Simulation summary

According to r²SCAN+rVV10, one triplet O2 molecule in Y<sub>2</sub>O<sub>3</sub> (amorphous) (most stable location in one simulation box, center-to-nearest-atom distance in undisturbed glass: 1.03 Å, shortest contact: O···Y 2.47 Å) (remark: not checked against measurements; a learned potential made the glass; bonds of the glass change; the search can miss sites where the gas takes an electron or reacts; the gas is partly an ion, which semilocal DFT favours; some of the gas's spin passes to the glass; another electronic state may be lower) has a solution energy (from the free gas, negative if bound) of -0.07 eV and a zero-point correction to the solution energy of 0.04 eV.
According to HISS, titanium-site yttrium (Y<sub>Ti</sub>) in anatase titanium(IV) oxide (spin state with total moment 1 μB for defect charge 0 and 0 μB for defect charge -1) (remark: the same atoms are lower as another defect; such values missed their lab check) has a vertical emission energy if radiative (electron capture at charge 0) of 1.16 eV.
According to r²SCAN, a freestanding 2.2-nm-thick (100)-oriented thin film of tantalum(III) nitride (TaN) (space group Fm-3m) (number of atomic layers N = 10) has a density of states at the Fermi level of 0.328 states/(eV atom).
At the r²SCAN level, the hafnium-carbon pair (Hf<sub>Ga</sub>–C<sub>O</sub>) in β-gallium sesquioxide (-1 charge state, on the gallium site coordinated by 6 O at 1.94 to 2.08 Å and the oxygen site coordinated by 4 Ga at 1.87 to 2.08 Å) (remark: such values missed their lab check) shows an initial-state O 1s binding-energy shift from the perfect crystal (one atom 2.2 Å from the defect's centre) of -0.47 eV, an initial-state O 1s binding-energy shift from the perfect crystal (one atom 2.3 Å from the defect's centre) of -0.86 eV, an initial-state O 1s binding-energy shift from the perfect crystal (one atom 2.4 Å from the defect's centre) of -0.20 eV, an initial-state O 1s binding-energy shift from the perfect crystal (one atom 2.5 Å from the defect's centre) of -0.41 eV, an initial-state O 1s binding-energy shift from the perfect crystal (one atom 3.1 Å from the defect's centre, the lower in value of 2 sorts there) of -1.00 eV and an initial-state O 1s binding-energy shift from the perfect crystal (mean over 2 atoms 3.1 Å from the defect's centre, the higher in value of 2 sorts there) of -0.50 eV.
At the ωB97M-V/SMD//B3LYP-D4 level, the aqueous cleavage of the Si-N bond of Si(CH3)2(NH2)-NHSiH3 (a cluster model of SiCN) by H3PO4 with H3O⁺ (3 further explicit waters, etchant at 1 mol/L, its parts already together, an alternative to the lowest path found, associative path) (remark: this method missed its lab check; rough, as a constrained structure stands in for a saddle; ωB97M-V's Si-N barriers are far below those from measured etch rates) shows a Gibbs energy barrier at 25 °C (largest rise from the reactants or any minimum reached first) of 40.0 kJ/mol.
At the HSE06 (partly with r²SCAN force constants) + T-matrix and Boltzmann transport level, zinc-site cobalt (Co<sub>Zn</sub>) in IGZO (ZnInGaO<sub>4</sub>) (space group R3m) (RTA solution at 300 K, ordered approximant, uncharged defects at 1 x 10^20/cm3, 3 unpaired e⁻ per defect) (remark: the same calculation in r2SCAN missed its lab check; leaves out scattering by the defect's spin or reorientation; the real, disordered material conducts heat much less well) shows a phonon frequency (below which 50% of the heat is carried) of 1.9 THz and a phonon mean free path (below which 50% of the heat is carried) of 160 nm.
At the r²SCAN+rVV10 level, a shorted capacitor of tetragonal (P4mm) KNbO3 (001) between Ni-ended NiAl(001) electrodes (16 cation planes thick, ending in NbO2 below and KO above, CsCl-type NiAl strained to fit the film, abrupt single-domain model, polarized toward the top interface, at the interface that the polarization points toward) (remark: not checked against measurements) shows an areal density of contacts from the film's O to the electrode's Ni of 6.3 per nm², a shortest length of contacts from the film's O to the electrode's Ni of 2.00 Å, a mean length of contacts from the film's O to the electrode's Ni of 2.00 Å, an areal density of contacts from the film's K to the electrode's Ni of 31.7 per nm², a shortest length of contacts from the film's K to the electrode's Ni of 2.51 Å and a mean length of contacts from the film's K to the electrode's Ni of 3.34 Å.
According to r²SCAN+rVV10, polar orthorhombic (Pca21) ZrO2 with Al on 6.25% of the cation sites, Si on 3.12% of the cation sites and compensating vacancies on 1.56% of the O sites (stress-free, one quasi-random Zr29Al2SiO63 cell, lowest unconstrained path found for polarization reversal in 32 formula units) (remark: the polar phase is strongly distorted) has a volume per cation site (at the transition state) of 33.15 Å³ and a calculated band gap (at the transition state) of 4.24 eV.